Compound  Symmetry  Case  Theory  Remark  CBM effective mass [m₀]  measured
rocksalt CuBr  -  -  optB88-vdW  doubtful  0.31  CuBr (phase not stated): electron mass 0.21 m_e (weighted average over directions)
cubic perovskite CsTlCl<sub>3</sub>  Fm-3m, #225  +3% uniaxial strain along [111], other dimensions held  LDA  -  0.20  -
HfGeSi<sub>2</sub>O<sub>8</sub>  Pm, #6  -  PBEsol  -  0.57  -
Pb<sub>3</sub>TaPO<sub>8</sub>  R3m, #160  -  vdW-DF-cx  -  0.64  -